DFT results

[DFT (r2SCAN)] TiN [#225], ordered alloy with iron at a site fraction x = 1/8 on the titanium sublattice, neutral Ti7FeN8 cell of symmetry Fm-3m, in tension along [100], other stresses relaxed: shortest Fe-N distance (among the unstrained crystal's neighbours, at the highest stress) = 2.09 Å, longest Fe-N distance (among the unstrained crystal's neighbours, at the highest stress) = 2.57 Å, shortest Ti-N distance (among the unstrained crystal's neighbours, at the highest stress) = 2.05 Å, longest Ti-N distance (among the unstrained crystal's neighbours, at the highest stress) = 2.43 Å